Calculated properties

| compound | space group | system | theory | interband tunnelling share of the lattice thermal conductivity at 300 K (Boltzmann equation, r²SCAN+U, modified mass for one element) [%] | 4ph share of the total scattering rate of heat-carrying phonons at 300 K (r2SCAN+U phonon BTE, mass substitution on one element) [%] | phonon MFP at 50% κ_L accumulation at 300 K from the r2SCAN+U BTE with the atomic mass of one element modified [nm] | κ_L along a at 300 K (r2SCAN+U BTE, one element's mass changed) [W/(m K)] | b-axis lattice thermal conductivity κ_l at T = 300 K from Boltzmann transport theory in r2SCAN+U, with one element assigned a different mass [W/(m K)] | c-axis lattice thermal conductivity at 300 K from the Boltzmann transport equation in r2SCAN+U with the atomic mass of one element modified [W/(m K)] |
|---|---|---|---|---|---|---|---|---|---|
| BeCo2O4 | Fd-3m, No. 227 | temperature: 300, mass of: Be, mass: 1.0 | Boltzmann equation in r2SCAN+U, with Be's mass set to 1 | 0.20 | 1.2 | 395.3 | 170.12 | 170.12 | 170.12 |
| delafossite CuGaO2 | R-3m | temperature: 300, mass of: Cu, mass: 16.0 | Boltzmann equation in r2SCAN+U, with Cu's mass set to 16 | 0.64 | 9.6 | 125.4 | 26.56 | 26.56 | 38.98 |
| CuAuO2 | P21/c | temperature: 300, mass of: Au, mass: 63.5 | Boltzmann equation in r2SCAN+U, with Au's mass set to 63.5 | 1.56 | 17.2 | 14.9 | 9.88 | 10.93 | 15.47 |
| Ca5Mg4V6O24 | I4122, No. 98 | temperature: 300, mass of: Mg, mass: 65.4 | Boltzmann equation in r2SCAN+U, with Mg's mass set to 65.4 | 27.55 | 4.2 | 31.0 | 3.03 | 3.03 | 2.55 |
| CaCu2O4 | I41/a, No. 88 | temperature: 300, grain: 50, mass of: Ca, mass: 200.0 | Boltzmann equation in r2SCAN+U, with Ca's mass set to 200 | 2.49 | 3.7 | 134.4 | 10.01 | 10.01 | 12.18 |
| CoAl3O6 | R3, No. 146 | temperature: 300, grain: 20, mass of: Co, mass: 27.0 | Boltzmann equation in r2SCAN+U, with Co's mass set to 27 | 1.00 | 2.0 | 62.4 | 36.72 | 36.72 | 39.40 |
| BaCu2O4 | Fmmm, No. 69 | temperature: 300, mass of: Ba, mass: 40.0 | Boltzmann equation in r2SCAN+U, with Ba's mass set to 40 | 2.16 | 10.1 | 20.3 | 30.76 | 4.15 | 6.26 |
| CuBe2CoO4 | P-3m1, No. 164 | temperature: 300, mass of: Co, mass: 27.0 | Boltzmann equation in r2SCAN+U, with Co's mass set to 27 | 0.14 | 6.2 | 78.5 | 158.42 | 158.42 | 60.18 |
| delafossite CuRhO2 | R-3m, No. 166 | temperature: 300, mass of: O, mass: 40.0 | Boltzmann equation in r2SCAN+U, with O's mass set to 40 | 0.18 | 18.3 | 69.7 | 52.17 | 52.17 | 45.81 |
| PtTiO4 | I41md, No. 109 | temperature: 300, mass of: Ti, mass: 195.1 | Boltzmann equation in r2SCAN+U, with Ti's mass set to 195.1 | 2.86 | 5.9 | 59.9 | 11.01 | 11.01 | 13.77 |
| TaV2O6(PO4) | P4/n | temperature: 300, mass of: Ta, mass: 92.9 | Boltzmann equation in r2SCAN+U, with Ta's mass set to 92.9 | 12.70 | 10.5 | 20.9 | 5.72 | 5.72 | 2.01 |
| KCuO2 | Cmcm, No. 63 | temperature: 300, mass of: K, mass: 23.0 | Boltzmann equation in r2SCAN+U, with K's mass set to 23 | 4.34 | 16.7 | 10.7 | 2.26 | 3.55 | 15.14 |
| LuCuO2 | P63/mmc | temperature: 300, mass of: Lu, mass: 45.0 | Boltzmann equation in r2SCAN+U, with Lu's mass set to 45 | 0.79 | 10.0 | 94.6 | 22.07 | 22.07 | 33.58 |
| Pb3Mg2GeV2O12 | I41/acd, No. 142 | temperature: 300, mass of: Mg, mass: 65.4 | Boltzmann equation in r2SCAN+U, with Mg's mass set to 65.4 | 63.60 | 20.6 | 1.7 | 0.94 | 0.94 | 0.88 |
| CuTaO3 | C2/m | temperature: 300, mass of: Cu, mass: 300.0 | Boltzmann equation in r2SCAN+U, with Cu's mass set to 300 | 10.41 | 19.6 | 30.0 | 2.74 | 1.85 | 3.10 |